At the DFT (LDA) level, CdZnV4O8 [F-43m] shows a formation energy per atom of -2.30 eV per atom.
At the SevenNet-0 (machine-learned potential) level, ScSn2BiO6 [Amm2] shows a cell volume per atom of 15.8 A^3/atom.
At the WC level, Ta3VSe10 [Amm2] (remark: doubtful: the gap is so narrow that the bands may be inverted) shows a hole conductivity effective mass (directional harmonic mean) of 0.726 m0.
According to PBE+D3, P4Si3 [P6_3/m] (at 1 GPa) has a cell volume per atom of 21.4 A^3/atom.
At the DFT-PBEsol level, KLaO6Sn2 [P4/mmm] (at 5 GPa) shows a computed lowest direct bandgap of 2.391 eV.
At the HSE06@PBE level, ordered Cd0.75Hg0.25S0.5Se0.5 [Pm] shows a computed lowest direct bandgap of 1.058 eV.
At the MACE-MPA-0 (machine-learned potential) level, GeSiO4 [Pmn21] (+1.6% biaxial strain in the (001) plane) shows an energy difference ΔE with respect to the unstrained lattice of 6.579 meV per atom and an average in-plane stress (σxx + σyy)/2 (tensile > 0) of 7.338 GPa.
At the MACE-MPA-0 (machine-learned potential) level, ordered CuGa0.5Al0.5O2 [P-3m1] (+3.6% biaxial strain in the (10-10) plane) (remark: without LO-TO splitting) shows a top zone-centre optical mode of 650 cm^-1.
At the PBE+U level, CsF6FeGa [Imma] shows a magnetic moment of 0.00 μB/atom.
According to DFT-PBE, LaO3Sb [P2_1/m] (on the lattice of LaAsO3) (remark: without LO-TO splitting) has a top zone-centre optical mode of 682 cm^-1.
According to DFT (r2SCAN), ordered CdSe0.5Te0.5 [R-3m] has an average DOS within approximately ±0.2 eV of the Fermi level of 0.224 states/eV per atom and a mean magnitude of the group velocity on the Fermi surface of 4.139 10⁵ m/s.
At the RPBE level, AgRu [P-6m2] shows a computed band-gap energy of 0.00 eV.
According to MACE-MPA-0 (machine-learned potential), ordered HgS0.25Se0.25Te0.5 [P3m1] has a cell volume per atom of 33.1 A^3/atom.
At the DFT (r2SCAN) level, MnCoNi [P3m1] (+3% biaxial strain in the (0001) plane, other dimensions held) (remark: doubtful) shows a magnetic moment of 1.91 μB/atom.
According to DFT-PBE, NiPt [P2] (+1.6% uniaxial strain along [001]) has a cell volume per atom of 13.6 A^3/atom.
According to DFT (r2SCAN), TaCrMo2N4 [P-6m2] (-2.25% uniaxial strain along [11-20]) has an average DOS within approximately ±0.2 eV of the Fermi level of 0.461 states/eV per atom, an energy difference ΔE with respect to the unstrained lattice of 8.375 meV per atom and a uniaxial normal stress (compression negative) of -12.57 GPa.